| Formula | System | Method | Remark | Infrared intensity (per cell, summed over both in-plane directions) [km/mol] |
|---|---|---|---|---|
| α-quartz SiO2(10-10) with 7.6 vicinal silanols per nm² | band of the Si-O stretch of OH bonded to Hf and Si (2 modes per cell) at the reacting site after the step O-H* + HfCl4 → O-HfCl3* + HCl, 1.3 nm² cell | GGA-PBEsol | not checked against measurements; the product may have lower forms; rough, from few k-points | 550 |